Within r2SCAN meta-GGA, V3C2 (Cmcm) is found to have a N(E_F) of 0.45 per eV per atom.
Within r2SCAN meta-GGA, ZrIrCu2 (I4/mmm) is found to have a N(E_F) of 0.32 per eV per atom.
CaMnC (P4/nmm) was studied in r2SCAN+rVV10, where its N(E_F) equals 0.25 per eV per atom.
WFe2B (Cmcm) was studied in r2SCAN meta-GGA, where its N(E_F) equals 0.42 per eV per atom.
bcc Cu was studied in r2SCAN meta-GGA, where its N(E_F) equals 0.30 per eV per atom.
Sr3PdAu2 (Cmmm) was studied in r2SCAN meta-GGA, where its N(E_F) equals 0.54 per eV per atom.
Within r2SCAN meta-GGA, La3Ru4Sn13 (Pm-3n) is found to have a N(E_F) of 0.43 per eV per atom.
SrIn4 (I4/mmm) was studied in r2SCAN meta-GGA, where its N(E_F) equals 0.18 per eV per atom.
Within r2SCAN meta-GGA, SrPt2Al4 (Pnma) is found to have a N(E_F) of 0.34 per eV per atom.
Mg5In (Cmmm) was studied in r2SCAN meta-GGA, where its N(E_F) equals 0.39 per eV per atom.
Within r2SCAN meta-GGA, ScNiGaN (P4/nmm) is found to have a N(E_F) of 0.35 per eV per atom.
Within r2SCAN meta-GGA, Ca2MgZn6 (P-3m1) is found to have a N(E_F) of 0.39 per eV per atom.
CuAl2-type Ta2Ni (I4/mcm) was studied in r2SCAN meta-GGA, where its N(E_F) equals 0.85 per eV per atom.
Within r2SCAN meta-GGA, Ba6ZnIn3 (P2_1/m) is found to have a N(E_F) of 0.57 per eV per atom.
Zr4Ru3Pd (Pmmm) was studied in r2SCAN meta-GGA, where its N(E_F) equals 0.63 per eV per atom.
HfAgIn (Cmcm) was studied in r2SCAN meta-GGA, where its N(E_F) equals 0.38 per eV per atom.
YFe4B4 (P42/n) was studied in r2SCAN meta-GGA, where its N(E_F) equals 0.39 per eV per atom.
Within r2SCAN meta-GGA, Y2PtGeSi (C2/m) is found to have a N(E_F) of 0.54 per eV per atom.
La2Sc4Ge3O2 (I4/mmm) was studied in r2SCAN meta-GGA, where its N(E_F) equals 0.32 per eV per atom.
Within r2SCAN meta-GGA, SrFe2In9 (P6/mmm) is found to have a N(E_F) of 0.32 per eV per atom.
CrMnFeGa (I-4m2) was studied in r2SCAN meta-GGA, where its N(E_F) equals 0.77 per eV per atom.
Within r2SCAN meta-GGA, ZnGa5Al4 (I4) is found to have a N(E_F) of 0.37 per eV per atom.
Within r2SCAN meta-GGA, La4NiCu3 (Pm) is found to have a N(E_F) of 0.96 per eV per atom.
Within r2SCAN meta-GGA, BaPt4Zn9 (I4/mcm) is found to have a N(E_F) of 0.41 per eV per atom.